Compound  Symmetry  Theory  Tuned short-range Hartree–Fock exchange fraction [%]  WF spread Ω for the orbital used to tune the hybrid [Å²]
chalcopyrite CuBS2  -  an optimally tuned hybrid (PBE-based)  24.6  3.68
F4 Mg1 Sr1  Cmc2_1, orthorhombic  an optimally tuned hybrid (PBE-based)  45.7  0.61
Br2 S2 Tc1 Ti1  Imm2, orthorhombic  an optimally tuned hybrid (PBE-based)  6.0  2.34
Al1 As2 Cu1 Na2  Ibam, orthorhombic  an optimally tuned hybrid (PBE-based)  26.9  3.44